{"formula": "amorphous phase of InGaZnO4 (270 K/ps quench)", "case": "O atom (bonded to 1 Ga and 2 Zn; 3.49 Å from the defect) at an O vacancy (charge 0; the missing O was bonded to 1 In, 1 Ga and 2 Zn; nearest metals In at 1.6 Å, Zn at 1.8 Å, Ga at 2.3 Å, Zn at 2.8 Å and Ga at 3.4 Å)", "xc": "r²SCAN", "remark": "such values missed their lab check; a learned potential made the glass", "C_Q(¹⁷O) [MHz]": 4.16, "quadrupole asymmetry parameter η": 0.68}